First-principles data

Within r2SCAN, AlHf4N3 [P63/mmc, No. 194] is found to have a plasma frequency anisotropy ωp,mid/ωp,max along the principal axes of 0.93, a flat-surface solar absorptance of 37 %, a daylight transmittance at a film thickness of 200 nm of 0.00 %, a Q_LSP (−ε′/ε″) at 555 nm of 0.41, a R at 555 nm of 64 % and an absolute reflectance anisotropy between polarizations at 555 nm of 10 points.
Hf4Zn2O [C2/m, No. 12] was studied in r2SCAN, where its plasma frequency anisotropy ωp,mid/ωp,max along the principal axes equals 0.58, its flat-surface solar absorptance equals 47 %, its daylight transmittance at a film thickness of 200 nm equals 0.00 %, its Q_LSP (−ε′/ε″) at 555 nm equals 0.00, its R at 555 nm equals 46 % and its absolute reflectance anisotropy between polarizations at 555 nm equals 4 points.
Within r2SCAN, Ta2W5 [R-3m, No. 166] is found to have a plasma frequency anisotropy ωp,mid/ωp,max along the principal axes of 1, a flat-surface solar absorptance of 37 %, a daylight transmittance at a film thickness of 200 nm of 0.00 %, a Q_LSP (−ε′/ε″) at 555 nm of 0.00, a R at 555 nm of 56 % and an absolute reflectance anisotropy between polarizations at 555 nm of 1 points.
Within r2SCAN+rVV10, Y2Ni12P7 [P-6] is found to have a plasma frequency anisotropy ωp,mid/ωp,max along the principal axes of 0.43, a flat-surface solar absorptance of 46 %, a daylight transmittance at a film thickness of 10 nm of 33 %, a Q_LSP (−ε′/ε″) at 633 nm of 0.00, a R at 633 nm of 48 % and an absolute reflectance anisotropy between polarizations at 633 nm of 10 points.
Within r2SCAN, Fe2Co2Al7 [C2/m, No. 12] is found to have a plasma frequency anisotropy ωp,mid/ωp,max along the principal axes of 0.96, a flat-surface solar absorptance of 49 %, a daylight transmittance at a film thickness of 10 nm of 24 %, a Q_LSP (−ε′/ε″) at 300 nm of 0.00, a R at 300 nm of 48 % and an absolute reflectance anisotropy between polarizations at 300 nm of 2 points.
Within r2SCAN, Ti3NbIr2 [P4mm, No. 99] is found to have a plasma frequency anisotropy ωp,mid/ωp,max along the principal axes of 1, a flat-surface solar absorptance of 41 %, a daylight transmittance at a film thickness of 10 nm of 14 %, a Q_LSP (−ε′/ε″) at 633 nm of 0.00, a R at 633 nm of 56 % and an absolute reflectance anisotropy between polarizations at 633 nm of 2 points.
Hf2CN [R-3m, No. 166] was studied in r2SCAN, where its plasma frequency anisotropy ωp,mid/ωp,max along the principal axes equals 1, its flat-surface solar absorptance equals 37 %, its daylight transmittance at a film thickness of 10 nm equals 71 %, its Q_LSP (−ε′/ε″) at 633 nm equals 0.97, its R at 633 nm equals 55 % and its absolute reflectance anisotropy between polarizations at 633 nm equals 9 points.
Within r2SCAN, RhSi [Pnma, No. 62] is found to have a plasma frequency anisotropy ωp,mid/ωp,max along the principal axes of 0.67, a flat-surface solar absorptance of 56 %, a daylight transmittance at a film thickness of 10 nm of 26 %, a Q_LSP (−ε′/ε″) at 633 nm of 0.00, a R at 633 nm of 42 % and an absolute reflectance anisotropy between polarizations at 633 nm of 12 points.
Within r2SCAN, Zr6Ge2O [P4/mnc] is found to have a plasma frequency anisotropy ωp,mid/ωp,max along the principal axes of 0.96, a flat-surface solar absorptance of 43 %, a daylight transmittance at a film thickness of 200 nm of 0.00 %, a Q_LSP (−ε′/ε″) at 555 nm of 0.00, a R at 555 nm of 50 % and an absolute reflectance anisotropy between polarizations at 555 nm of 7 points.
Within r2SCAN, SmPdZn [P-62m, No. 189] is found to have a plasma frequency anisotropy ωp,mid/ωp,max along the principal axes of 0.71, a flat-surface solar absorptance of 38 %, a daylight transmittance at a film thickness of 10 nm of 31 %, a Q_LSP (−ε′/ε″) at 633 nm of 0.37, a R at 633 nm of 56 % and an absolute reflectance anisotropy between polarizations at 633 nm of 2 points.
Within r2SCAN, Nb6Si5 [Ibam, No. 72] is found to have a plasma frequency anisotropy ωp,mid/ωp,max along the principal axes of 0.85, a flat-surface solar absorptance of 43 %, a daylight transmittance at a film thickness of 10 nm of 22.1 %, a Q_LSP (−ε′/ε″) at 555 nm of 0.00, a R at 555 nm of 50 % and an absolute reflectance anisotropy between polarizations at 555 nm of 5 points.
Within r2SCAN, Ti5Mo3 [R-3m, No. 166] is found to have a plasma frequency anisotropy ωp,mid/ωp,max along the principal axes of 0.65, a flat-surface solar absorptance of 38 %, a daylight transmittance at a film thickness of 200 nm of 0.00 %, a Q_LSP (−ε′/ε″) at 555 nm of 0.00, a R at 555 nm of 54 % and an absolute reflectance anisotropy between polarizations at 555 nm of 2 points.